DFT results

wurtzite GaN in P63mc, vacancy of Ga next to interstitial F, net spin 0 μB at charge -2 and 1 μB at charge -3 by HISS (remark: one charge is never the lowest (negative U)) → ΔQ (-2/-3) 6.53 amu^½ Å, ΔR_max between charge states -2 and -3 1.29 Å
Si-O acid hydrolysis of Si(OH)3-OH by H3O⁺(aq), 4 further explicit waters, etchant at 1 mol/L, an alternative to the lowest path found, associative path by PBE0-D3(BJ)/SMD//B3LYP-D4 (remark: this method missed its lab check; probably too high, as the hydronium must stay beside the bond) → ΔG‡(25 °C, largest rise from reactants or any earlier minimum) 73.3 kJ/mol